When NaTl-type LiZn (111) in #227 (t_film = 3.5 Å) is calculated with DFT (LDA) (remark: doubtful: it includes the strain energy of another functional's geometry), the surface energy is 1.49 J m⁻².
When trigonal InGaNAs (11-20) in #156 (t_film = 7.4 Å) is calculated with revPBE (remark: doubtful: it includes the strain energy of another functional's geometry), the surface energy is -0.15 J m⁻².
We ran LDA (VWN) on orthorhombic Ti3Sn (001) in #63 (t_film = 9.5 Å) (remark: doubtful: it includes the strain energy of another functional's geometry) and found that its surface energy is 1.85 J m⁻².
When orthorhombic LaSO (110) in #64 (t_film = 5.4 Å) is calculated with DFT (LDA) (remark: doubtful: it includes the strain energy of another functional's geometry), the surface energy is 1.18 J m⁻².
We ran PBEsol+D3 on wurtzite indium nitride (11-20) (t_film = 10.7 Å) (remark: doubtful: it includes the strain energy of another functional's geometry) and found that its surface energy is 1.59 J m⁻².
When K2NiF4-type Ba2ZrS4 (100) (t_film = 12.3 Å) is calculated with PET-MAD-S 1.6 (machine-learned potential), the surface energy is 0.53 J m⁻².
When the (11-20) surface of AlCu in R-3m (5.5 Å film) is calculated with EAM (force field), the surface energy is 1.46 J m⁻².
We ran DFT (PBE) on monoclinic zinc selenate (001) in #13 (t_film = 7.2 Å) (remark: doubtful: the cells may differ in a second way, such as a distortion that only some of them made, so their differences needn't come from the stated change) and found that its surface energy is -0.17 J m⁻².